DFT results

| Formula | Symmetry | Theory | Small-sphere absorption in water over the 400–700 nm range [μm²/μm³] | Small-sphere absorption in water over the 700–1350 nm range [μm²/μm³] |
|---|---|---|---|---|
| intermetallic YAgZn4 | F-43m, No. 216 | DFT-r2SCAN | 16 | 4.2 |